DFT results

Within transition-state theory on r2SCAN+rVV10, the reaction O-[C4H12NSi]* + MoCl5 → O-MoCl4* + [C4H12NSi]Cl at a full inhibitor layer of bis(dimethylamino)dimethylsilane (bound by SiMe2(NMe2)2 + H* → SiC4H12N* + C2H7N; 1.8 per nm²) on amorphous Al2O3 with 7.2×10¹⁴ OH/cm² (surface cell area 1.11 nm², p = 10 Pa) (remark: not checked against measurements; an unconfirmed saddle; one patch of a glass that a learned potential made; other bonds change too; the slab has a lower form; with estimated vibrations) is found to have a log10 of the first-order pre-exponential factor for reaction of the adsorbed species in s⁻¹ at 400 °C of 10.3 and a log k (base 10, k in s⁻¹) for the surface reaction from the adsorbed state at 400 °C of 2.4.
Within transition-state theory on r2SCAN+rVV10, the reaction MoCl5 → MoCl4* + Cl* at a full inhibitor layer of ethanol (bound by EtOH → C2H5O* + ½ H2; 4.7 per nm²) on clean copper (111) surface (surface cell area 1.48 nm², p = 10 Pa) (remark: not checked against measurements; an unconfirmed saddle; the inhibitors move aside, over an unknown barrier; with estimated vibrations) is found to have a log10 of the first-order pre-exponential factor for reaction of the adsorbed species in s⁻¹ at 400 °C of 13.2 and a log k (base 10, k in s⁻¹) for the surface reaction from the adsorbed state at 400 °C of 9.3.